First-principles data

With r2SCAN+rVV10, we obtain for the band of the rock of SiH2 bonded to Cl and Si (mixed with the motion of the slab's own bonds; one mode per cell) at the reacting site before the step SiH2Cl* → SiH* + HCl(g) (at two bonded surface atoms (Si-SiH2Cl and Si-H)) on otherwise H-saturated Si(110) surface (in-plane cell area of 1.3 nm²) a band position (harmonic approximation) of 497 1/cm and a harmonic frequency ω of the deuterated analog (D for H) of 402 1/cm.

With LDA, we obtain for monoclinic (P21/c) HfO2 with Al on 3.12% of the cation sites and V on 3.12% of the cation sites (stress-free, one quasi-random Hf30AlVO64 cell) (remark: not checked against measurements) an average high-frequency dielectric constant ε_∞ of 5.14.

With scalar-relativistic ωB97M-V, we obtain for an isolated pair of neutral Ti and V atoms (lowest electronic state found, relative to the separate atoms) (remark: not checked against measurements) an interatomic potential energy U(r) at r = 0.2 Å of 9581.4 eV, an interatomic potential energy U(r) at r = 0.25 Å of 5975.8 eV, an interatomic potential energy U(r) at r = 0.3 Å of 3872.6 eV, an interatomic potential energy U(r) at r = 0.35 Å of 2591.9 eV, an interatomic potential energy U(r) at r = 0.4 Å of 1801.7 eV and an interatomic potential energy U(r) at r = 0.45 Å of 1300.7 eV.

With r²SCAN, we obtain for an In atom (bonded to 4 O; to 5 O without the defect; 2.50 Å from the defect) at an O vacancy (charge +2; the missing O was bonded to 2 In and 1 Ga; nearest metals In at 2.1 Å, In at 2.5 Å, Ga at 2.6 Å, Ga at 3.2 Å and Zn at 3.6 Å) in InGaZnO4 (amorphous, low density, 5.53 g/cm³) (remark: not checked against measurements; a learned potential made the glass; includes a lasting rearrangement of the glass; without the cell's charged background, about 0.2 eV higher per unit of positive charge; with the core hole its sign may differ) an initial-state indium 1s core-electron binding energy minus its mean value in the film without defects of 0.69 eV and an initial-state In 1s core-level binding energy shift relative to the same atom in the defect-free structure of 0.54 eV.